DFT results

formula, system, method, mean Bader charge on Zn atoms [e], mean Bader charge on Mg atoms [e], mean Bader charge on S atoms [e]
rock-salt ZnS doped with 25 at.% Mg (cation basis), "stress-free, one quasi-random Zn36Mg12S48 cell", r2SCAN+rVV10, 1.05, 1.70, -1.21